Computed values

We ran RPA@r²SCAN on orthorhombic Pt3RhB4 (C222) (remark: doubtful: the cell and its end members may not have kept one structure) and found that its enthalpy of mixing ΔH_mix from the I4/mmm end members PtB and RhB is -16.91 meV/atom.